formula; space group; system; method; remark; result
CoSi; P213; interstitial I, most stable site, I takes a site of Si and pushes that atom out, I next to 6 Co and 7 Si, one Si atom moved from its own site to a site of Co, host Co displaced off the lattice sites, I taken from I2 gas; r2SCAN+rVV10 on rescaled r2SCAN geometries; "not checked against measurements; the small cell strains the interstitial, raising its energy"; "solution energy (without zero-point energy) 12.14 eV; solution energy (with zero-point energy from r2SCAN) 12.17 eV"
Al; Fm-3m; randomly placed Ta atoms on Al sites, 12.0 per 100 lattice sites, atoms at rest, averaged over directions; LDA + Kubo-Greenwood on PBEsol geometries; -; "residual resistivity 72.5 μΩ cm; residual resistivity per defect concentration 6.0 μΩ cm per % of sites"
a-In–Ga–Zn–O with cation ratio In:Ga:Zn = 2:1:3; -; "In atom (bonded to 5 O; 2.94 Å from the defect) at interstitial H (charge -1; as H on metal; nearest metals In at 1.9 Å, In at 2.5 Å, In at 2.5 Å, Zn at 2.5 Å and Ga at 2.7 Å)"; HSE06 on r2SCAN geometries; "such values missed their lab check, which had only other elements; a learned potential made the glass; usually not the lowest form at this charge"; quadrupole coupling C_Q of ¹¹⁵In 420 MHz
wurtzite AlN; -; B_Al-Be_Al, charge 0, spin 1/2, about C1 symmetry, nucleus: Al with 4 N at 1.88 to 1.93 Å, 4.3 Å from the atom with the most spin; HSE06; the isotropic part lacks core polarization; "isotropic ²⁷Al hyperfine coupling a 11.8 MHz; axial ²⁷Al hyperfine coupling b (A∥ = a + 2b) 2.71 MHz"
amorphous Ga-Zn-O with Ga:Zn = 5:1; -; "O atom (bonded to 3 Ga; 2.38 Å from the defect) at interstitial H (charge +1; as a hydroxyl; nearest metals Ga at 2.4 Å, Ga at 2.4 Å, Ga at 2.5 Å, Ga at 2.9 Å and Zn at 3.1 Å)"; LAK on r2SCAN geometries; "such values missed their lab check; a learned potential made the glass"; quadrupole coupling C_Q of ¹⁷O 6.01 MHz
p(2×2)-reconstructed clean Si(100) with buckled dimers; -; one impact of a neutral 25 eV F atom, normal incidence, impact parameter 1.79 Å to a topmost Si and 0.84 Å to a second Si 1.4 Å below the top, T = 0 K; r2SCAN molecular dynamics; one trajectory, not a mean; "greatest depth of the F (below the host's highest atom, negative above it) 5.54 Å; closest approach of the projectile to any Si atom 1.22 Å; greatest recoil energy of any of the slab's Si atoms 8.32 eV"
gas-phase ion-pair formation e⁻ + CoF(iPr-amd) → CoF⁻ + iPr-amd⁺ (rearranged) + e⁻; -; iPr-amd: N,N'-diisopropylacetamidinato; ωB97M-V//ωB97X-D3(BJ); not checked against measurements; thermochemical threshold energy at 0 K 8.13 eV
single hydrogen atom on the (0001) face of zirconium; -; -; PBEsol; not checked against measurements; adsorption energy from the free atom (negative if bound) -3.475 eV
zinc-blende GaP; F-43m; interstitial C, charge +1, 1 unpaired electron, no free-carrier scattering, 1e20 defects/cm³; r2SCAN + T-matrix and Boltzmann transport; "this method missed its lab check on dopants that give free carriers; the defect's scattering is probably a little low; leaves out scattering by the defect's spin or reorientation"; "lattice thermal conductivity at 200 K 51.5 W/(m K); lattice thermal conductivity at 400 K 28.6 W/(m K); lattice thermal conductivity at 600 K 20.6 W/(m K)"
Al3GaP4; P-43m, #215; K_Ga defect, ordered alloy; r²SCAN; -; "Bader charge of the K atom (defect charge +1) 0.75 e; Bader charge of the K atom (defect charge 0) 0.74 e; Bader charge of the K atom (defect charge -2) 0.71 e"
the gas-phase oxidative addition Ru(CH2CHCHCH2)(CO)2 + CH4 → RuH(CH2CHCHCH2)(CH3)(CO)2; -; -; CCSD(T)//ωB97X-D3(BJ); "the same calculation in ωB97M-V missed its lab check on activation energies; its basis overbinds saddles with such heavy atoms, so the barrier is probably too low"; transition-state enthalpy at 298 K (relative to the separated reactants, singlet path, step 1 of 2) 37.1 kJ/mol
tetragonal P42/nmc ZrO2 with La substituting 6.25% of the cation sites and charge-compensating vacancies on 1.56% of the O sites; -; coherent with the (111) plane of the polar phase at -2% biaxial strain, in its own most stable orientation, one SQS supercell (Zr30La2O63); HSE06 on r2SCAN+rVV10 geometries; not checked against measurements; "highest filled level relative to the polar Pca21 film's (aligned at the anions) -0.07 eV; lowest empty level relative to the polar Pca21 film's (aligned at the anions) 0.37 eV"
gas-phase ligand exchange Rh(EtCp)(CO)2 + AlCl3 → RhCl(CO)2 + Al(EtCp)Cl2; -; -; PW6B95-D3(BJ)//ωB97X-D3(BJ); not checked against measurements; transition-state enthalpy at 298 K (relative to the separated reactants, singlet path, step 2 of 2) -2.8 kJ/mol
the reaction CHNH2* → CHNH* + H* on Al/Ru-terminated RuAl(110); -; -; harmonic transition-state theory on optB88-vdW//rev-vdW-DF2; the same calculation in rev-vdW-DF2 missed its lab check on barriers; "log10 of the forward rate constant in s⁻¹ (200 °C) 4.4; log10 of the forward rate constant in s⁻¹ (300 °C) 6.0; log10 of the forward rate constant in s⁻¹ (400 °C) 7.1; log10 of the backward rate constant in s⁻¹ (300 °C, per site at unit coverages) -0.9"
Al2Au; Fm-3m, #225; Br at a vacancy trap on the Al sublattice, Br adjacent to 4 Au and 6 Al, including the cost of creating the Al vacancy, relative to gas-phase Br2 and pure aluminum; r2SCAN+rVV10 on rescaled r2SCAN geometries; not checked against measurements; "solution energy (without zero-point energy) 2.19 eV; solution energy (with zero-point energy from r2SCAN) 2.20 eV"
2H-WSe2; P63/mmc; Cl on Se's site, net spin 0 μB at charge +1 and 1 μB at charge 0; HISS; "the carrier changes its orbital on the way; such barriers missed their lab check, and real ones can be far lower"; classical capture barrier from the configuration-coordinate curves (hole capture at charge 0) 0.41 eV